{"compound": "OH-covered m-HfO2(-111) (terminal hydroxyls: 2.3 nm⁻², bridging hydroxyls: 2.3 nm⁻²)", "system": "reaction [C6H6N]* + HfCl4 → Cl* + [C6H6N]HfCl3 at a full inhibitor layer of aniline (bound by aniline + OH* → C6H6N* + H2O; 4.6 per nm²), lateral cell area: 1.31 nm²", "method": "r2SCAN+rVV10", "remark": "not checked against measurements; a higher saddle may lie on the way; an unconfirmed saddle", "apparent activation energy relative to the separated reactants [eV]": 2.33, "activation barrier from the adsorbed state [eV]": 2.70}
{"compound": "Cu(111) (clean surface)", "system": "bis(2,4-dimethylpentadienyl)ruthenium adsorbed, lateral cell area: 1.48 nm²", "method": "RPBE//r2SCAN+rVV10", "remark": "not checked against measurements", "energy of molecular adsorption, with negative values meaning bound [eV]": 0.65}
{"compound": "Ru(0001) (clean surface)", "system": "reaction Ru(tmm)(CO)3 → Ru(tmm)(CO)2* + CO* (Ru(tmm)(CO)3 = tricarbonyl(trimethylenemethane)ruthenium) at a full inhibitor layer of 1,3-diisopropylimidazol-2-ylidene (bound by IiPr → C9H15N2* + ½ H2; 1.9 per nm²), lateral cell area: 1.57 nm²", "method": "rev-vdW-DF2//r2SCAN+rVV10", "remark": "not checked against measurements; a spectator ligand has slipped on or left its metal; the inhibitors move aside, over an unknown barrier", "adsorbed-product state energy with respect to the isolated reactants [eV]": 0.26}
{"compound": "TiN(100) (clean surface)", "system": "reaction [C6H5N]H* + Y(MeCp)3 → [C6H5N]Y(MeCp)2* + MeCpH (Y(MeCp)3 = tris(methylcyclopentadienyl)yttrium) at a full inhibitor layer of aniline (bound by aniline → C6H6N* + ½ H2; 4.5 per nm²), less one molecule per cell,, 1.78 nm² periodic slab, gas held at 10 Pa", "method": "transition-state theory on optB88-vdW//r2SCAN+rVV10", "remark": "not checked against measurements; from a constrained structure, not a true saddle; the final products' energy is unknown; with estimated vibrations", "log10 of the net turnover frequency in s⁻¹ at 150 °C, neglecting competing reactions": -35.5, "log10 of the net turnover frequency in s⁻¹ at 250 °C, neglecting competing reactions": -29.2, "log10 of the net turnover frequency in s⁻¹ at 350 °C, neglecting competing reactions": -24.9}
{"compound": "W(110) (clean surface)", "system": "reaction [C4H9O3P]H* + MoF6 → [C4H9O3P]MoF5* + HF at a full inhibitor layer of butylphosphonic acid (bound by BuPO3H2 → PC4H10O3* + ½ H2; 5.4 per nm²), less one molecule per cell,, lateral cell area: 1.48 nm²", "method": "r2SCAN+rVV10", "remark": "an unconfirmed saddle; the reference layer relaxed to a lower form", "dTS(H–F), reacting atoms [Å]": 0.96, "dTS(Mo–O), reacting atoms [Å]": 2.14, "dTS(O–H), reacting atoms [Å]": 2.03, "dTS(Mo–F), reacting atoms [Å]": 2.95}
{"compound": "amorphous SiO2 with 4.1 OH per nm²", "system": "reaction [C6H5O3P]H* + Ru(EtCp)2 → [C6H5O3P]Ru(EtCp)* + EtCpH (Ru(EtCp)2 = bis(ethylcyclopentadienyl)ruthenium) at a full inhibitor layer of phenylphosphonic acid (bound by PhPO3H2 + OH* → PC6H6O3* + H2O; 3.4 per nm²), less one molecule per cell,, 1.45 nm² cell", "method": "r2SCAN+rVV10", "remark": "an unconfirmed saddle; one patch of a glass that a learned potential made; the slab has a lower form", "dTS(H–C), reacting atoms [Å]": 1.44, "dTS(Ru–O), reacting atoms [Å]": 2.18, "dTS(O–H), reacting atoms [Å]": 1.19, "shortest of the 5 reacting Ru–C distances at the transition state [Å]": 2.14, "longest reacting Ru–C bond distance in the transition-state structure, of 5 [Å]": 3.09}